compound & symmetry & case & method & remark & density of states within about 0.4 eV of the Fermi level [states/eV per atom] \\
\hline
Y6RuGa2 & P31m & neutral Ru-on-Ga antisite, 27-atom cell & r²SCAN & doubtful: the average over energy may be far from the value at the Fermi level itself, and can even change the other way & 0.913 \\
Ba2MgPtO6 & Fm-3m & neutral O vacancy, 30-atom cell & HSE06 & - & 0.395 \\
2H-niobium diselenide & - & Te-for-Nb substitution (Te$_\text{Nb}$), 1-in-8 replacement & r2SCAN+D3(BJ) & - & 0.561 \\
hafnium niobium vanadium carbide (Hf$_2$Nb$_2$VC$_5$) & R$\bar{3}$m & Mo-for-Nb substitution (Mo$_\text{Nb}$), 1-in-8 replacement & r²SCAN & doubtful: the cells may differ in a second way, such as a distortion that only some of them made, so their differences needn't come from the stated change & 0.296 \\
scandium platinum zinc silicide (Sc$_3$PtZn$_3$Si$_2$) & P31m & neutral Xe at an interstitial site (Xe$_\text{i}$), 27-atom supercell & N12 & doubtful & 0.392 \\
Ti2Ru3IrAl2 & P4/mmm & neutral Ti vacancy, 32-atom cell & GGA-PBEsol & - & 0.554 \\
La$_6$As$_3$TeSe$_2$ & P$\bar{1}$ & - & r2SCAN+D4 & - & 0.409 \\
Sc4Pt3Ag & R-3m & - & HSE06 & - & 0.480 \\